With HSE, we obtain for the (10-10) surface of Y3Rh2Au3 (P-62m) (18.5 Å film) a calculated band-gap energy of 0.00 eV.
With GGA-PBEsol, we obtain for tetragonal cerium disilicide (CeSi₂) (I4₁/amd, No. 141) a density of electronic states g(E) within roughly 0.4 eV on either side of the Fermi level of 2.002 states/eV per atom.
With GGA-PBEsol, we obtain for monoclinic Ti₃Co₃Pt₂Al₂ (C2/m, No. 12) an E_f of -0.68 eV atom⁻¹.
With r2SCAN+SOC, we obtain for a hexagonal LaIrGe(112̄0) slab (P6₃/mmc, No. 194) (4.3-Å-thick slab) (remark: doubtful: it includes the strain energy of another functional's geometry) an E_surf of 1.16 J m⁻².
Calculations on tetragonal FeGaAl (I4mm, No. 107) with rSCAN (remark: doubtful: the gap is so narrow that the bands may be inverted) yield an effective mass of electrons of 2.08 m_0.
Calculations on the (10-10) surface of Rh2Au3Zn4 (P-3m1) (7.4 Å film) with r²SCAN yield a mean NN distance of 2.551 Å, an extent of the slab's atomic coordinates along the surface normal of 6.213 Å and a minimum distance between any two atoms of 2.512 Å.
With HSE06+D3, we obtain for a two-dimensional (2D) nanosheet of monoclinic ordered Sn₀.₅Ge₀.₅Se₂ (C2/c, No. 15) (thickness 1 layer) a cleaving energy of 0.22 J m⁻².
Calculations on the point defect V(F)⁰ (site 1 of 3) in triclinic PtInF₆ (P1̄, No. 2) (32-site supercell) with GGA-PBEsol (remark: doubtful: the average over energy may be far from the value at the Fermi level itself, and can even change the other way) yield a density of electronic states g(E) within roughly 0.4 eV on either side of the Fermi level of 0.258 states/eV per atom.
With HSE06+D3, we obtain for a two-dimensional (2D) nanosheet of rhombohedral GaGeSe (R3̄m, No. 166) (number of layers: 2) a conduction band minimum below the vacuum level of 4.12 eV.
With r²SCAN, we obtain for a tetragonal Co₂TlSe₂(1 0 1) slab (I4/mmm, No. 139) (3.6-Å-thick slab) (remark: doubtful) a net magnetic moment μ of 0.95 μ_B/atom.
Calculations on Ba2Ag3Se2S2 (I4/mmm) with BEEF-vdW yield a density of electronic states g(E) within roughly 0.2 eV on either side of the Fermi level of 0.226 states/eV per atom.
With vdW-DF-C09, we obtain for MoReS4 (Cm) a calculated band-gap energy of 0.20 eV.
Calculations on Co5PdNi6 (Cmmm) with PET-OMat-S (machine-learned potential) yield a lowest optical-branch frequency at the BZ center (negative for an imaginary mode) of 130.4 cm^-1.
With HSE, we obtain for monoclinic Nb₈Fe₂PdSb₄ (C2, No. 5) a density of electronic states g(E) within roughly 0.4 eV on either side of the Fermi level of 0.420 states/eV per atom.
With DFT-LDA, we obtain for the point defect N(O) in rhombohedral La₃GaO (R3̄m, No. 166) (1 out of 7) (remark: doubtful: it includes the strain energy of another functional's geometry) an energy of substitution of 2.66 eV.
With DD-r2SCANH, we obtain for the point defect Ba(K) (site 1 of 2) in trigonal Cs₃RbK₂Sb₂ (P3m1, No. 156) (1 out of 8) a highest spin magnetic moment among all atomic sites of 0.081 Bohr magnetons.